DFT results

Formula & System & Theory & Remark & Fermi-contact hyperfine coupling a for silicon-29 [MHz] & A$_{dip}$(²⁹Si) (A∥ = A$_{iso}$ + 2A_dip) [MHz] \\
\hline
Si & C$_\text{Si}$–Zn$_\text{Si}$ complex, charge -1, spin 1/2, about Cs symmetry, nucleus: Si with 3 Si at 2.33 to 2.37 Å and 1 Zn at 2.51 Å, with the most spin, mean of 2 alike & PBEsol on HSE06 geometries & the isotropic part lacks core polarization & -89.8 & -17.8 \\